transition-state theory on HSE06-D3(BJ)//r2SCAN+rVV10 run on amorphous Si3N4 with 4.3 NH2 and 4.3 NH per nm², reaction FC6H4NH2 → C6H5FN* + H* (by N-H scission, opening one of the surface's Si-N bonds), 1.16 nm² cell, gas at 10 Pa (remark: r2SCAN+rVV10 missed its lab check on sticking probabilities; a lower path may exist; its edge-sharing tetrahedra may be unusually reactive; one patch of a glass that a learned potential made; the slab has a lower form) finished: log10(k_−1/s⁻¹) for the reverse step at 250 °C = 0.0
transition-state theory on r2SCAN+rVV10 run on amorphous Al2O3 film surface with an areal OH density of 7.2/nm², reaction O-[C3H9Si]* + Mo(NtBu)2(NMe2)2 → O-Mo(NtBu)2(NMe2)* + [C3H9Si]NMe2 (Mo(NtBu)2(NMe2)2 = bis(tert-butylimido)bis(dimethylamido)molybdenum) at a full inhibitor layer of (dimethylamino)trimethylsilane (bound by SiMe3(NMe2) + H* → SiC3H9* + C2H7N; 2.7 per nm²), A = 1.11 nm², P = 10 Pa (remark: not checked against measurements; one patch of a glass that a learned potential made; the slab has a lower form; with estimated vibrations) finished: log10(k_−1/s⁻¹) for the reverse step at 250 °C = 4.4, log10 of the reaction probability at 250 °C = -23.4
transition-state theory on r2SCAN+rVV10 run on Pt(111) (clean surface), reaction MoCp2H2 → MoH2(C5H5)* + C5H5* (MoCp2H2 = bis(cyclopentadienyl)dihydridomolybdenum), A = 1.07 nm², P = 10 Pa (remark: this method missed its lab check on sticking probabilities; a higher saddle may lie on the way; its electronic state is in doubt; the path was followed in a higher electronic state) finished: log10(k_−1/s⁻¹) for the reverse step at 250 °C = 2.8, log10 of the reaction probability at 250 °C = 0.0
transition-state theory on optB88-vdW//r2SCAN+rVV10 run on amorphous HfO2 film surface with an areal OH density of 6.7/nm², reaction [C2H3O2]* + HfCp2Cl2 → Cl* + [C2H3O2]Hf(C5H5)2Cl* (HfCp2Cl2 = dichlorobis(cyclopentadienyl)hafnium) at a full inhibitor layer of acetic acid (bound by AcOH + OH* → C2H3O2* + H2O; 6.7 per nm²), A = 1.19 nm², P = 10 Pa (remark: not checked against measurements; a higher saddle may lie on the way; an unconfirmed saddle; in the adsorbed product the ligand only bridges to the surface; one patch of a glass that a learned potential made; with estimated vibrations) finished: log10(k_−1/s⁻¹) for the reverse step at 250 °C = 11.1
transition-state theory on r2SCAN+rVV10 run on pristine (110) surface of NiAl, reaction MoO2Cl2 → MoO2Cl* + Cl*, A = 0.92 nm², P = 10 Pa (remark: this method missed its lab check on sticking probabilities; a higher saddle may lie on the way) finished: log10(k_−1/s⁻¹) for the reverse step at 250 °C = 10.2
transition-state theory on r2SCAN+rVV10 run on pristine (100) surface of TiN, reaction RuO4 → RuO3* + O* at a full inhibitor layer of N,N-dimethylaniline (bound by PhNMe2 → C8H10N* + ½ H2; 2.2 per nm²), A = 1.78 nm², P = 10 Pa (remark: not checked against measurements; an unconfirmed saddle; its electronic state is in doubt; with estimated vibrations) finished: log10(k_−1/s⁻¹) for the reverse step at 250 °C = 9.0, log10 of the reaction probability at 250 °C = 0.0
transition-state theory on r2SCAN+rVV10 run on bare Mo(110), reaction C3H7Si* → C3H7* + Si* at a full inhibitor layer of trichloro(propyl)silane (bound by Si(nPr)Cl3 → SiC3H7* + 3 Cl*; 2.0 per nm²), 1.54 nm² cell (remark: this method missed its lab check on layers' densities and losses; other bonds change too; the products may lie far above their lowest places) finished: log10(k_−1/s⁻¹) for the reverse step at 250 °C = 8.6
transition-state theory on r2SCAN+rVV10 run on W(110) (clean surface), reaction HfCl4 → HfCl3* + Cl* at a full inhibitor layer of butyl(dimethylamino)dimethylsilane (bound by SiMe2(nBu)(NMe2) → SiC8H20N* + ½ H2; 2.0 per nm²), A = 1.48 nm², P = 10 Pa (remark: not checked against measurements; from a constrained structure, not a true saddle; the inhibitors move aside, over an unknown barrier; the top may be a constrained point on the way into the layer; with estimated vibrations) finished: log10(k_−1/s⁻¹) for the reverse step at 250 °C = 2.9, log10 of the forward rate per site in s⁻¹ at 250 °C, ignoring the reverse reaction = 4.1
transition-state theory on r2SCAN+rVV10 run on amorphous Ta2O5 film surface with an areal OH density of 4.7/nm², reaction O-H* + Hf(NMe2)4 → O-Hf(NMe2)3* + HNMe2 (Hf(NMe2)4 = tetrakis(dimethylamido)hafnium) at a full inhibitor layer of trimethoxy(propyl)silane (bound by Si(nPr)(OMe)3 + H* → SiC5H13O2* + CH4O; 1.6 per nm²), less one molecule per cell,, A = 1.27 nm², P = 10 Pa (remark: not checked against measurements; a higher saddle may lie on the way; an unconfirmed saddle; one patch of a glass that a learned potential made; the slab has a lower form; with estimated vibrations) finished: log10(k_−1/s⁻¹) for the reverse step at 250 °C = -1.0, log10 of the reaction probability at 250 °C = -0.7
transition-state theory on optB88-vdW//r2SCAN+rVV10 run on a-Si2N2O with mixed termination (1.7 NH2 + 3.4 OH + 3.4 NH per nm²), reaction O-H* + HfCl4 → O-HfCl3* + HCl, A = 1.18 nm², P = 10 Pa (remark: r2SCAN+rVV10 missed its lab check on sticking probabilities; its edge-sharing tetrahedra may be unusually reactive; one patch of a glass that a learned potential made; the adsorbed by-product has given its proton to another atom; the saddle may be that of another motion; the slab has a lower form) finished: log10(k_−1/s⁻¹) for the reverse step at 250 °C = 11.0
transition-state theory on HSE06-D3(BJ)//r2SCAN+rVV10 run on methylated amorphous SiO2 (a model of SiOCH), with 2.8 Si-CH3 and 1.4 OH per nm², carrying the product of O-H* + Ru(PhEt)(Et-chd) → O-Ru(PhEt)(Et-chd·H)*, reaction Ru(PhEt)(Et-chd·H)* + H2 → Ru(Et-chd·H)(H2)* + PhEt (with further changes of bonds), A = 1.45 nm², P = 10 Pa (remark: not checked against measurements; a lower path may exist; a structure isn't fully relaxed; an unconfirmed saddle; one patch of a glass that a learned potential made; other bonds change too; the saddle may be that of another motion; the slab may have a lower form; with estimated vibrations) finished: log10(k_−1/s⁻¹) for the reverse step at 250 °C = -1.4
transition-state theory on r2SCAN+rVV10 run on Cu(111) (clean surface), reaction RuO4 → RuO4* (between the inhibitors) at a full inhibitor layer of benzotriazole (bound by benzotriazole → C6H4N3* + ½ H2; 4.7 per nm²), less one molecule per cell,, A = 1.48 nm², P = 10 Pa (remark: not checked against measurements; from a constrained structure, not a true saddle; the inhibitors move aside, over an unknown barrier; the top may be a constrained point on the way into the layer; with estimated vibrations) finished: log10(k_−1/s⁻¹) for the reverse step at 250 °C = -12.3, log10 of the reaction probability at 250 °C = -0.2
transition-state theory on optB88-vdW//r2SCAN+rVV10 run on bare C54-TiSi2(001), reaction EtOH → OEt* + H* (by O-H scission; EtOH = ethanol), 1.57 nm² cell, gas at 10 Pa (remark: r2SCAN+rVV10 missed its lab check on sticking probabilities; other bonds change too; the slab has a lower form) finished: log10(k_−1/s⁻¹) for the reverse step at 250 °C = 1.2
transition-state theory on r2SCAN+rVV10 run on native oxide of Co metal (wurtzite CoO(0001) model, 5.7 bridging OH groups per nm²), reaction MoO2Cl2 → MoO2Cl* + Cl*, A = 1.40 nm², P = 10 Pa (remark: this method missed its lab check on sticking probabilities; other bonds change too) finished: log10(k_−1/s⁻¹) for the reverse step at 250 °C = 6.4
transition-state theory on rev-vdW-DF2//r2SCAN+rVV10 run on amorphous MoO3 with 4.1 OH per nm² (a model of molybdenum's native oxide), reaction O-H* + Ru(chd)(CO)3 → O-Ru(CO)3(chd·H)* (Ru(chd)(CO)3 = tricarbonyl(1,3-cyclohexadiene)ruthenium), 1.46 nm² cell, gas at 10 Pa (remark: this method missed its lab check on sticking probabilities; one patch of a glass that a learned potential made; with estimated vibrations) finished: log10(k_−1/s⁻¹) for the reverse step at 250 °C = 3.9
transition-state theory on r2SCAN+rVV10 run on Ru(0001) (clean surface), reaction MoO2Cl2 → MoOCl2* + O* at a full inhibitor layer of trimethoxy(propyl)silane (bound by Si(nPr)(OMe)3 → SiC6H15O3* + ½ H2; 1.9 per nm²), A = 1.57 nm², P = 10 Pa (remark: not checked against measurements; from a constrained structure, not a true saddle; the inhibitors move aside, over an unknown barrier; the top may be a constrained point on the way into the layer; with estimated vibrations) finished: log10(k_−1/s⁻¹) for the reverse step at 400 °C = 1.7